Simulation summary

Formula	System	Method	Remark	Result
otherwise H-passivated (110) surface of Si	loss peak (mostly the Si-H stretch of SiH bonded to three Si) in the infrared difference spectrum (after less before, reacting groups only, field normal to the surface, 20 cm-1 line width) of the step Cl* + H* → HCl(g) (at two bonded surface atoms (Si-Cl and Ge-H)), 1.3 nm² cell	r²SCAN+rVV10	the product may have lower forms	ω_harm 2177 cm^-1
a-SiO2 with 4.1 surface OH sites per nm²	band of the symmetric C-H stretch of CH3 bonded to N (2 modes per cell) at the reacting site after the step O-H* + O-Hf(C5H5)(NMe2)2* → (O)2Hf(C5H5)(NMe2)* + HNMe2 (earlier: HfCp(NMe2)3 binds at O-H and loses NMe2 as HNMe2), 1.5 nm² cell	r²SCAN+rVV10	such values missed their lab check in r2SCAN+rVV10; one small patch, and a learned potential made the glass; the product may have lower forms	intensity-weighted ⟨ν̃_harm⟩ 2953 cm^-1; ν_anh (Morse estimate) 2820 cm^-1; harmonic frequency with H replaced by D 2122 cm^-1